DFT results

compound  case  functional  remark  binding energy Eb of the hafnium 4f7/2 level with respect to the vacuum level of the surface without adsorbates (calibrated to one measured line) [eV]
aminated monoclinic HfO2(001) slab with 3.8 NH2 and 3.8 OH per nm², both in bridge sites  surface Hf atom (bonded to 5 O, and to 2 O of the adsorbate; 1.3 Å below the adsorbate-free surface's top heavy atom) beside reacted CO2 (turned into CH2NO2 (with NH2 from the slab, on Hf)), coverage 0.95 per nm²  PBEsol ΔSCF on r²SCAN+rVV10 geometries  its lab check passed, but had no case like this; the surface is metastable, as it has a lower form; its calibration, in a metal, may not carry over; other products may be lower; less sure for a transition metal in a compound  20.41